First-principles data

At the DFT-r2SCAN level, Mn3Fe3GeP2 in P-6 shows a formation energy of -0.43 eV per atom.